DFT results

wurtzite GaN with Sc on 41.7% of the cation sites, with the dopants filling adjacent basal planes in turn, stress-free, Ga28Sc20N48 cell, uniform polarization reversal through the layered hexagonal structure by r2SCAN meta-GGA => Psp (half the switching charge along c) 117.5 μC/cm2
gas-phase dissociation ZnMe2(py) → ZnMe2 + pyridine, py: pyridine by PBE0-D3(BJ)//ωB97X-D3(BJ) (remark: not checked against measurements) => BDE(0 K) 0.37 eV